When a surface W atom (bonded to 10 W, and to Ge of the adsorbate; 0.1 Å above the adsorbate-free surface's top heavy atom) beside reacted GeH4 (split into GeH (on W) and 3 × H (on W)) on adsorbate-free W(110) (adsorbate coverage of 0.88 per nm²) is calculated with PBEsol ΔSCF on r2SCAN+rVV10 geometries (remark: its lab check passed, but had no case like this; other products may be lower), the Fermi-referenced W 4f7/2 XPS binding energy calibrated to a single measured peak is 31.24 eV and the binding energy offset of the tungsten 4f7/2 photoemission peak from the substrate's own peak is -0.16 eV.